Computed values

r2SCAN run on B substituting for Si at the coincidence interface of Si-terminated CoSi2(111) with N-terminated wurtzite AlN(000-1), one solute atom per 1.10 nm², matched at 9:13 surface cells, rotated by 13.9°, AlN strained by 0.7% and 0.7% (remark: not checked against measurements; an idealized interface, with no sites tried inside the AlN; the conductor would break within itself first) finished: free-surface segregation energy from a substitutional site in bulk CoSi2 (negative if bound) (solute on the CoSi2 fracture surface) = -0.82 eV